formula	symmetry	system	method	remark	result
ordered Ga₀.₅In₀.₅Sb	No. 156	silicon replacing gallium (Si_{Ga}), 25% Si substitution	DFT (LDA)	-	density of states within about 0.4 eV of the Fermi level 0.198 states/eV per atom
NbMoN₂	No. 187	-	optB88-vdW	doubtful	density of states within about 0.4 eV of the Fermi level 0.475 states/eV per atom
Th₂Ni₁₇	No. 194	neutral vacancy on the thorium sublattice (V_{Th}) (20-fold site), 38-atom supercell	DFT-PBEsol	-	density of states within about 0.4 eV of the Fermi level 1.465 states/eV per atom; spin polarisation near the Fermi level -42.64 %; net spin moment of the cell 13.31 μB; largest spin moment on one atom 0.600 μB
ordered PtSe₁.₂₅Te₀.₇₅	No. 156	bismuth replacing selenium (Bi_{Se}) (site 3 of 5), 20% Bi substitution	DFT-PBE	-	density of states within about 0.4 eV of the Fermi level 0.353 states/eV per atom
HfWO₅	No. 6	-	PW91	doubtful: the average over energy may be far from the value at the Fermi level itself, and can even change the other way	density of states within about 0.4 eV of the Fermi level 0.037 states/eV per atom
MgCuSn	F-43m	Cd substituting for Mg, 1 in 8	DFT-PBEsol	-	density of states within about 0.4 eV of the Fermi level 0.317 states/eV per atom
W₂NbCrN₄	No. 156	sulfur replacing nitrogen (S_{N}) (site 6 of 8), 4.17% S substitution	DFT-r2SCAN	-	density of states within about 0.4 eV of the Fermi level 0.442 states/eV per atom
CsAgF₃ perovskite	-	oxygen replacing fluorine (O_{F}) (5-fold site), 8.33% O substitution	TPSS	-	density of states within about 0.4 eV of the Fermi level 0.374 states/eV per atom
delta-Al₃Ni₂	No. 164	gallium replacing aluminum (Ga_{Al}) (6-fold site), 1/18 substitution	DFT (LDA)	-	density of states within about 0.4 eV of the Fermi level 0.290 states/eV per atom
A15 Ta₃Ge	No. 223	-	r2SCAN+SOC	-	density of states within about 0.4 eV of the Fermi level 0.823 states/eV per atom
PbSnSe₂Te	No. 160	neutral vacancy on the tellurium sublattice (V_{Te}), 35-atom supercell	DFT (LDA)	-	density of states within about 0.4 eV of the Fermi level 0.521 states/eV per atom
TiAu2	I4/mmm	-	DFT-PBEsol	-	density of states within about 0.4 eV of the Fermi level 0.687 states/eV per atom; spin polarisation near the Fermi level 18.94 %; largest spin moment on one atom 0.228 μB
NbMoCo₂Si₂	No. 31	-	DFT (LDA)	doubtful: the average over energy may be far from the value at the Fermi level itself, and can even change the other way	density of states within about 0.4 eV of the Fermi level 0.624 states/eV per atom
Al₄As₃N	No. 221	-	vdW-DF-cx	doubtful	density of states within about 0.4 eV of the Fermi level 0.298 states/eV per atom
TiVO₄	No. 65	neutral vacancy on the titanium sublattice (v_{Ti}), 24-atom supercell	WC	doubtful: the average over energy may be far from the value at the Fermi level itself, and can even change the other way	density of states within about 0.4 eV of the Fermi level 0.047 states/eV per atom
ZrTe₂ (zirconium ditelluride)	No. 164	neutral vacancy on the zirconium sublattice (V_{Zr}), 27-atom supercell	DFT-PBEsol	-	density of states within about 0.4 eV of the Fermi level 0.362 states/eV per atom
HfTiNb₂O₈	No. 8	-	DFT-PBE	doubtful	density of states within about 0.4 eV of the Fermi level 0.212 states/eV per atom
Pt₃In₂	No. 194	-	DFT-PBEsol	-	density of states within about 0.4 eV of the Fermi level 0.207 states/eV per atom
ZrNb₂Mn₈Al	No. 156	-	DFT-PBE	-	density of states within about 0.4 eV of the Fermi level 1.227 states/eV per atom; spin polarisation near the Fermi level 2.26 %; largest spin moment on one atom 1.202 μB; energy of mixing from Zr3Mn8Al and Nb3Mn8Al in the P3m1 structure 1.432 meV/atom
C15 ZrV₂	-	neutral vacancy on the vanadium sublattice (v_{V}), 24-atom supercell	DFT-PBEsol	-	density of states within about 0.4 eV of the Fermi level 1.585 states/eV per atom
ordered Hf₀.₆Zr₀.₄N	No. 12	neutral vacancy on the nitrogen sublattice (V_{N}) (site 1 of 3), 30-atom supercell	DFT-r2SCAN	-	density of states within about 0.4 eV of the Fermi level 0.293 states/eV per atom
Zr3CN	R3c	neutral C vacancy, 30-atom cell	DFT-PBEsol	-	density of states within about 0.4 eV of the Fermi level 0.643 states/eV per atom
Hf₂Nb₃CN₄	No. 8	-	DFT-PBEsol	-	density of states within about 0.4 eV of the Fermi level 0.352 states/eV per atom
ZrSi2	Cmcm	neutral Si vacancy (next to 4 Si and 4 Zr), 30-atom cell	WC	-	density of states within about 0.4 eV of the Fermi level 0.260 states/eV per atom
β-tin silicon	No. 141	substitutional indium dopant (In_{Si}), 3.12% In substitution	DFT-PBEsol	doubtful	density of states within about 0.4 eV of the Fermi level 0.378 states/eV per atom
Mg2Y4Ni2CuAg	Amm2	-	DFT-PBE	-	density of states within about 0.4 eV of the Fermi level 0.790 states/eV per atom; energy of mixing from MgY2NiAg and MgY2NiCu in the Cmmm structure 2.848 meV/atom
LaZn3Pb2	P6/mmm	-	WC	doubtful	density of states within about 0.4 eV of the Fermi level 0.542 states/eV per atom
RuPd₂NiGe₂	No. 115	-	DFT-PBE	-	density of states within about 0.4 eV of the Fermi level 0.720 states/eV per atom
WTi₂VO₈	No. 35	neutral vacancy on the titanium sublattice (v_{Ti}) (site 1 of 2), 24-atom supercell	DFT-r2SCAN	-	density of states within about 0.4 eV of the Fermi level 0.164 states/eV per atom; spin polarisation near the Fermi level 60.00 %; net spin moment of the cell 1.996 μB; largest spin moment on one atom 1.251 μB
Si₅C₃Ge₂	No. 119	nitrogen replacing carbon (N_{C}) (site 1 of 2), 6.67% N substitution	PBE+D3(BJ)	-	density of states within about 0.4 eV of the Fermi level 0.214 states/eV per atom
PtNiGe₂	No. 31	(100) slab, 7.1 Å thick layer	DFT-PBEsol	-	density of states within about 0.4 eV of the Fermi level 0.482 states/eV per atom
TiWAl₆	No. 123	neutral vacancy on the tungsten sublattice (V_{W}), 32-atom supercell	SCAN	-	density of states within about 0.4 eV of the Fermi level 0.259 states/eV per atom